DFT results

| formula | symmetry | system | functional | remark | calculated E_g^dir [eV] | experimental value |
|---|---|---|---|---|---|---|
| lithium silver fluoride (LiAgF2) | R-3m, #166 | - | vdW-DF2 | - | 2.860 | - |
| MgZn4Se2Te3 | R3m, #160 | - | DFT (PBEsol) | - | 0.744 | - |
| cadmium tin selenide (CdSn2Se3) | P-3m1, #164 | - | r2SCAN meta-GGA | doubtful: the gap is so narrow that the bands may be crossed or inverted | 0.224 | - |
| Rb2HfCl2I4 | C2/m, #12 | -1% strain applied along the [100] axis | LAK | - | 2.881 | - |
| Ga3AlPAs3 | R3m | -1.2% biaxial strain in the (11-20) plane | DD-r²SCANH | - | 1.942 | - |
| strontium actinium gallium oxide (SrAcGaO4) | I4mm, #107 | in the SrAcAlO4 lattice | DD-RSH-CAM | - | 6.336 | - |
| Ba2GaSbO6 | Fm-3m | - | evGW@r²SCAN | - | 2.771 | - |
| aluminum sulfide (Al2S3) | Pbcn, #60 | - | evGW0@r²SCAN | - | 4.209 | Al2S3 (P61): band gap = 4.1 eV |